First-principles data

Pd₈CuTe₂ (Immm) / r2SCAN / Bader partial charge averaged over Pd sites: -0.12 e / Bader partial charge averaged over Cu sites: 0.27 e / Bader partial charge averaged over Te sites: 0.35 e
NaZn₅ (P6/mmm) / r2SCAN / Bader partial charge averaged over Na sites: 0.81 e / Bader partial charge averaged over Zn sites: -0.16 e
Pd₃Pt₂Ga₂ (C2/m) / r2SCAN / elastic shear modulus: 34.4 GPa / Young modulus: 97.1 GPa / transverse contraction ratio: 0.41 / calculated density: 13.5 g/cm^3 / bulk modulus −V(∂P/∂V): 176 GPa / elastic anisotropy index Aᵁ: 4.9
HfFe₄Au (F4̄3m) / r2SCAN / real part of the relative permittivity at 633 nm: -5.0 / imaginary part of the relative permittivity at 633 nm: 26
Zn₃I₂Cl₄ (P4̄m2) / r²SCAN+rVV10 / V/N: 27 Å³/atom
YAl (Cmcm) / r2SCAN / electron occupation of the 4d subshell per yttrium atom: 1.9 / barycentre of the filled part of the Y 4d band referenced to the Fermi energy: -1.31 eV / electron occupation of the 3p subshell per aluminum atom: 2.5 / barycentre of the filled part of the Al 3p band referenced to the Fermi energy: -1.68 eV
Tl₂AgGeBr₅ (Cmc2₁) / r²SCAN+rVV10 / average Bader volume of Tl: 30.8 Å³ / average Bader volume of Ag: 22.7 Å³ / average Bader volume of Ge: 18.4 Å³ / average Bader volume of Br: 34.2 Å³
C₃₀H₂₂N₄O₈ (P1̄) / HSE06 / theoretical direct band gap: 3.59 eV / theoretical band gap with SOC: 3.56 eV